According to DFT-r2SCAN, Cr₄CuS₈V (#156) has a largest atomic moment of 2.71 μB, a magnetisation of 0.00 T and a lead of parallel spins over the best other order of -4 meV per magnetic atom.